AlCl3 adsorbed at a hydroxylated β-Ga2O3(010) surface with 5.8 singly coordinated and 5.8 bridging OH per nm², coverage 0.73 per nm², intact / RPA+rSE@PBEsol//r²SCAN+rVV10 (remark: not checked against measurements; counts from the monomer, though the vapour can be largely dimers; at best metastable, as a reacted form is lower in r2SCAN+rVV10) / adsorption energy E_ads (negative = exothermic) -2.57 eV
gas-phase BBr3···SiH3N(CH3)2 adduct formed prior to ligand exchange to BBr2N(CH3)2 and SiH3Br, singlet / ωB97X-D3(BJ) / boron–bromine distance for the bond that the reaction cleaves 2.01 angstrom / Mayer bond order (MBO) of the B–Br bond cleaved during the reaction 1.10 / silicon–nitrogen distance for the bond that the reaction cleaves 1.85 angstrom / Mayer bond order (MBO) of the Si–N bond cleaved during the reaction 0.79 / B-N bond distance (bond that forms during the reaction) 1.61 angstrom / Mayer bond order of the new B–N bond made by the reaction 0.84